Computed values

(Sc, V) co-doped monoclinic ZrO2 (P21/c) with 6.25% Sc and 6.25% V on the cation sites, stress-free, Zr28Sc2V2O64 SQS supercell, one configuration; r2SCAN (remark: not checked against measurements); average ion-clamped dielectric constant ε_∞ 5.01
(Lu, Ta) co-doped monoclinic Hf0.5Zr0.5O2 (P21/c) with 12.5% Lu and 12.5% Ta on the cation sites, stress-free, Hf12Zr12Lu4Ta4O64 SQS supercell, one configuration; r2SCAN (remark: not checked against measurements); short lattice constant of the pseudocubic cell 5.133 Å; pseudocubic lattice parameter b_pc, with a_pc ≤ b_pc ≤ c_pc 5.207 Å; max(a_pc, b_pc, c_pc) 5.310 Å
gaseous AlCl2(NCO), name: dichloro(isocyanato)aluminium; PBE0-D3(BJ)//ωB97X-D3(BJ) (remark: not checked against measurements); vertical ionisation energy (VIE) 11.02 eV; adiabatic ionization energy (AIE) 10.85 eV; adiabatic electron affinity EA_ad 1.49 eV; anion vertical electron detachment energy (VEDE) 2.77 eV
the reaction CH3Cl* → CH3* + Cl* on Mo/N-terminated β-Mo2N(001); rev-vdW-DF2 (remark: this method missed its lab check); activation energy from the adsorbed reactant 0.46 eV; E_TS − E(gas-phase reactant) -0.30 eV
adatom of O on free-standing puckered monolayer SnS; HSE06 (remark: such sites, shapes and spins missed their lab check); vertical height of O above the outermost atomic layer of the monolayer, charge state -2 1.12 Å; Bader charge on O (q = -2) -1.30 e
gaseous V(O)Me, name: methyloxovanadium; ωB97M-V//ωB97X-D3(BJ); vanadium 3d content of the orbital vacated by vertical electron removal 71 %; vanadium 4s content of the orbital vacated by vertical electron removal 16 %; carbon 2p content of the orbital vacated by vertical electron removal 9 %; r_rms of the orbital vacated on vertical ionisation 1.3 Å
reaction Ru(EtCp)(dmpd)* → Ru(dmpd)* + (EtCp)* on Ru(0001), dmpd: 2,4-dimethylpentadienyl; r²SCAN+rVV10//rev-vdW-DF2 (remark: this method puts whole depositions too far uphill; an adsorbed state has a lower form, perhaps behind a barrier); ΔE_rxn (species adsorbed separately) -2.73 eV
Ni at the fcc Ag Σ5 (310)[001] symmetric tilt GB, ground-state solute position, one solute per 1.07 nm² of boundary; r2SCAN; minimum Ni-Ag distance from the solute 2.52 Å; q_Bader of the Ni solute 0.00 e; magnetic moment of the Ni solute (Hirshfeld) 0.00 μ_B; Voronoi polyhedral volume of the Ni solute atom 14.0 Å^3
substrate-free Hf0.5Zr0.5O2 film with a thickness of 6 cation layers, cut parallel to the (100) plane of the polar Pca21 crystal, polarization along the c axis, alternating Hf/Zr layers, coverage of 4 H2O per 26 Å² on each surface; one-shot HSE06 on r²SCAN+rVV10 orbitals and geometries (remark: this method missed its lab check; some molecules are loosely bound and turn easily; sensitive to the arrangement of H; the k-mesh can miss a band edge); ionisation potential from the bulk valence band maximum at the positively polarised face 6.28 eV; depth of the bulk valence band maximum below the vacuum level of the negative polar face 6.55 eV
wurtzite AlN alloyed with Mg and Ta at 16.7% and 8.33% of the cation sites, respectively, (0001)-oriented film at +2% biaxial strain, single Al36Mg8Ta4N48 special quasirandom structure; LDA (remark: the same calculation in r2SCAN+rVV10 missed its lab check); ε_xx^∞ (x ⊥ c) 4.95; high-frequency dielectric constant parallel to the c axis 5.27
wurtzite GaN (P63mc), N on Ga's site, in its lowest form at each charge; DD-r²SCAN (remark: not checked against measurements); donor level (+/0) above E_v 2.09 eV; linear pressure coefficient of ε(+1/0) − E_VBM 11 meV/GPa; pressure derivative of the (+1/0) level depth below the conduction-band minimum 27 meV/GPa
zinc-blende GaP (F-43m), B on P's site, charge -2, no free-carrier scattering, 1e20 defects/cm³; r²SCAN + T-matrix and Boltzmann transport (remark: this method missed its lab check on dopants that give free carriers); lattice thermal conductivity at 300 K with defect scattering from the mass difference only 96.9 W/m·K
Li2RhGa intermetallic (F-43m), r2SCAN-relaxed structure; LAK; ρ₀λ product (constant mean free path approximation) 9.44 ×10⁻¹⁶ Ω m²
one Pb atom on free-standing monolayer 1H-MoS2 with a 21.8° tilt boundary of pentagons and heptagons, with S-S bonds; RPBE on r²SCAN+rVV10 geometries (remark: the same calculation in r2SCAN+rVV10 missed its lab check); maximum binding energy over all sites, relative to the free atom (positive = bound) 1.62 eV; E_TS − E_free atom for penetration through the sheet 1.76 eV; energy at the global minimum site vs. adatom on the pristine sheet -1.03 eV; energy difference between the penetration transition state and an adatom on the pristine sheet, positive if the transition state is higher 2.35 eV
otherwise clean GaAs(001)-c(4×4)α, reaction AsH3(g) + CH3* → AsH2* + CH4(g) (exchange with a surface group; the molecule's H atom bonds to the surface group's C atom, and the rest of the molecule stays on the surface) at a surface Ga atom, a neighbouring As bears H, the dimer is the middle one of its block, 1.28 nm² cell; HSE06-D3(BJ)//r²SCAN+rVV10 (remark: not checked against measurements); ΔE‡ (from the adsorbed state) 1.42 eV; E_TS − E(separated reactants) 0.71 eV; reverse reaction barrier relative to the adsorbed product state 1.02 eV
Al(CH3)3 adsorbed on the Mo(321) surface; detailed balance with unit sticking on RPBE//rev-vdW-DF2 (remark: the same calculation in rev-vdW-DF2 missed its lab check on binding energies; some starts fell apart, so it may be short-lived); log10 k_des(200 °C) in s⁻¹ 4.8; log10 k_des(300 °C) in s⁻¹ 7.1; log10 k_des(400 °C) in s⁻¹ 8.7
Pt_4 cluster on the clean α-Al2O3(0001) surface, without surface reaction; HSE06+D3(BJ)//r²SCAN+rVV10 (remark: the same calculation in r2SCAN+rVV10 missed its lab check; the flat form isn't level); energy of the heaped or upright form less the flat-lying form 0.49 eV
hydrogen interstitial near the heterointerface of an amorphous HfO2 film on amorphous InGaZn4O7, z = 5.8 Å into a-InGaZn4O7 (z = 0 at interface 1), nearest bonded atoms 1 O at q = +1 and 1 In at q = -1; HSE06 (remark: one site in one model; shallow levels aren't counted); charge state stable throughout the band gap of amorphous InGaZn4O7 1 e
second intermediate in the aqueous cleavage of the Si-Si bond of SiH2(OH)-Si(GeH3)3 (a cluster model of SiGe) by OH⁻, 3 further explicit waters, etchant at 1 mol/L, associative path; at this point: with the bond broken and a new group on the center; B3LYP-D4/C-PCM; Si(central)–Si(leaving) bond length 4.137 Å
an isolated pair of neutral O and Pd atoms, lowest electronic state found, relative to the separate atoms; scalar-relativistic r²SCAN (remark: not checked against measurements); interatomic potential energy U(r) at r = 0.2 Å 6996.0 eV; interatomic potential energy U(r) at r = 0.25 Å 4349.0 eV; interatomic potential energy U(r) at r = 0.3 Å 2832.2 eV; interatomic potential energy U(r) at r = 0.35 Å 1931.4 eV; interatomic potential energy U(r) at r = 0.4 Å 1372.7 eV; interatomic potential energy U(r) at r = 0.45 Å 1004.0 eV
pristine W(110), C atom (in CH3; bonded to 3 H, and to 3 W of the surface) of reacted Pt(MeCp)Me3 (split into C8H13Pt (on W) and CH3 (on W)), surface coverage 0.88 nm⁻²; r²SCAN on r²SCAN+rVV10 geometries (remark: other products may be lower); ground-state Bader charge of C -0.65 e; net Bader charge of the core-ionized carbon atom, core-hole charge included -1.32 e; increase in the adsorbate's Bader electron population with the core hole (an overestimate of the charge transfer) 0.69
reaction Cu(acac)* → Cu(CH3C(O)CHC(CH2)O)* + H* on Cu(111), acac: acetylacetonate; optB88-vdW//rev-vdW-DF2 (remark: the same calculation in rev-vdW-DF2 missed its lab check); activation energy from the adsorbed reactant 1.38 eV
elementary step CH3CH* + * → CH2CH* + H* on tetragonal MoSi2(112) with Si termination; RPBE//rev-vdW-DF2 (remark: not checked against measurements); ΔE_rxn (species adsorbed separately) -0.13 eV
surface reaction SiH2F2_ads → SiH2F_ads + F_ads on single-crystal Ir(211); r²SCAN+rVV10//rev-vdW-DF2 (remark: not checked against measurements; a pose with a barely broken bond is lower); ΔE_rxn (species adsorbed separately) -0.29 eV